NaCu₂InI₆ (Cm, monoclinic) / r2SCAN+rVV10 / E_f: -0.57 eV atom⁻¹